Simulation summary

[PET-OMAD-S (machine-learned potential)] InAl5N6 (P31m): formation energy = -1.23 eV/atom
[PET-OMAD-S (machine-learned potential)] ordered Ga0.4Al0.6P0.4Sb0.6 (R3m, No. 160): formation energy = -0.22 eV/atom
[SCAN] Cs2 Sn1 Zn1 (Cmcm, No. 63): formation energy = -0.25 eV/atom
[PBEsol] Ba4 F2 O3 (C2/m, No. 12): formation energy = -2.99 eV/atom
[PBEsol] Gd2La2ON3 (Pm): formation energy = -1.95 eV/atom
[HSE06] Ba2 Ge6 Pd1 Pt1 (Amm2, No. 38): formation energy = -0.65 eV/atom
[TPSS] As1 Cu3 Se4 (P-43m, No. 215): formation energy = -0.07 eV/atom; vs measured: As1 Cu3 Se4 (I-42m): formation enthalpy = -157.2 kJ/mol (298 K, EMF)
[vdW-DF3-opt2] Cs2AgRhCl6 (P-3m1): formation energy = -1.37 eV/atom